First-principles data

- η-Hf₃N₂, face: (1 2 14): DFT (r2SCAN) area fraction of {1 2 14} facets in the Wulff shape 3 %